Computed values

Ni₄PtMn (space group No. 65)
functional: r²SCAN
unit cell dimension a: 3.639 Å
b: 10.74 Å
c-axis lattice parameter: 3.656 Å
density: 11.27 g/cc
mean NN distance: 2.491 Å
minimum distance from Pt to its nearest neighbors: 2.579 Å

SnGe₂ (space group No. 44)
functional: r²SCAN
unit cell dimension a: 4.225 Å
b: 12.68 Å
c-axis lattice parameter: 5.985 Å
density: 5.469 g/cc
mean NN distance: 2.528 Å

SnMgTe₂ (space group No. 166), under 2 GPa
functional: r²SCAN
unit cell dimension a: 4.305 Å
c-axis lattice parameter: 42.39 Å
density: 5.833 g/cc
mean NN distance: 3.022 Å

ordered In₀.₄Al₀.₆As (space group No. 119), under 4 GPa
functional: HSE
unit cell dimension a: 4.062 Å
c-axis lattice parameter: 28.75 Å
density: 4.797 g/cc
mean NN distance: 2.460 Å
minimum distance from As to its nearest neighbors: 2.430 Å
distance from As to its farthest first-shell neighbor: 2.575 Å